- SiClI3* → SiClI2* + I* on the Si-terminated (10-11) surface of hexagonal MoSi2: harmonic transition-state theory on optB88-vdW//rev-vdW-DF2 (remark: the same calculation in rev-vdW-DF2 missed its lab check on barriers; the surface itself rearranges; the saddle has no imaginary mode on a rigid slab) log10 of the backward rate constant in s⁻¹ (300 °C, per site at unit coverages) -1.7
- the reaction MoO(CH3)Cl3* → MoOCl3* + CH3* on Mo(110): harmonic transition-state theory on r2SCAN+rVV10//rev-vdW-DF2 (remark: the same calculation in rev-vdW-DF2 missed its lab check on barriers; a lower path, on which other bonds change too, may exist; a reactant or product has no intact minimum) log10 of the backward rate constant in s⁻¹ (300 °C, per site at unit coverages) -4.7
- reaction RuO3(OH)* + H* → RuO3* + H2O* on the Ru(10-11) surface: harmonic transition-state theory on r2SCAN+rVV10//rev-vdW-DF2 (remark: the same calculation in rev-vdW-DF2 missed its lab check on barriers; the saddle is only one stage's, and another may be higher; the barrier may be far too high, as the path may not begin at the reactant's lowest pose; the path may not begin at the reactant's pose; DFT didn't follow the whole path) log10 of the backward rate constant in s⁻¹ (300 °C, per site at unit coverages) 8.3
- reaction Rh(cyclo[CH2CHCHCHCHCH])(MeCp)* → Rh(MeCp)* + cyclo[CH2CHCHCHCHCH]* on Rh(211): harmonic transition-state theory on r2SCAN+rVV10//rev-vdW-DF2 (remark: the same calculation in rev-vdW-DF2 missed its lab check on barriers; the slab's lower magnetic state isn't used) log10 of the backward rate constant in s⁻¹ (300 °C, per site at unit coverages) 5.8
- the reaction Si2H6* → SiH3SiH2* + H* on Si/Ti-terminated C54-TiSi2(131) (axes a < b < c): harmonic transition-state theory on RPBE//rev-vdW-DF2 (remark: an adsorbate has partly split) log10 of the backward rate constant in s⁻¹ (300 °C, per site at unit coverages) 9.3